Computed values

NbNiTe₅ [Cmcm, #63], r2SCAN structure, axes a < b < c by GGA-PBEsol (remark: without dispersion, so weakly bound layers or chains may lie too far apart) → mean Fermi velocity 6.07 ×10⁵ m/s
K₂Au₃ [Immm, #71], r2SCAN structure, axes a < b < c by HSE → mean Fermi velocity 11.2 ×10⁵ m/s
YCu₂Si₂ [I4/mmm, #139], r2SCAN structure by HSE → mean Fermi velocity 9.51 ×10⁵ m/s
Sr2PbGe2 [Cmmm], r2SCAN structure, axes a < c < b by HSE → mean Fermi velocity 8.94 ×10⁵ m/s
hexagonal BaZrSe3 [P63/mmc], r2SCAN structure by LAK (remark: without dispersion, so weakly bound layers or chains may lie too far apart; its Fermi surface is small, so slight doping could change this greatly; it has a gap, or nearly one, in some functional, so may be no metal) → mean Fermi velocity 2.88 ×10⁵ m/s
Rh₄Pb₅ [Fmmm, #69], r2SCAN structure, axes a < b < c by r2SCAN + spin-orbit coupling → mean Fermi velocity 3.79 ×10⁵ m/s
RbIn₄ [I4/mmm, #139], r2SCAN structure by HSE → mean Fermi velocity 10.5 ×10⁵ m/s
Hf₂Pd₂In [P4/mbm, #127], r2SCAN structure by r²SCAN → mean Fermi velocity 5.26 ×10⁵ m/s
CaIn [I4/mmm, #139], r2SCAN structure by HSE → mean Fermi velocity 7.94 ×10⁵ m/s
K₆ZnBi₅ [Pmmn, #59], r2SCAN structure, axes a < c < b by HSE (remark: without dispersion, so weakly bound layers or chains may lie too far apart; its Fermi surface is small, so slight doping could change this greatly) → mean Fermi velocity 4.20 ×10⁵ m/s
VIr3 [Pm-3m], r2SCAN structure by r²SCAN → mean Fermi velocity 6.85 ×10⁵ m/s
D019 Al3Y [P63/mmc], r2SCAN structure by r²SCAN → mean Fermi velocity 7.12 ×10⁵ m/s